First-principles data

[r2SCAN+U] barium molybdenum oxide (BaMo2O4) (space group C2/m, No. 12): net spin moment = 0.0 μB per atom
[DFT (r2SCAN)] tetragonal Pr2MoO6 (space group I41/acd, No. 142) (remark: 4f moments left out): net spin moment = 0.0 μB per atom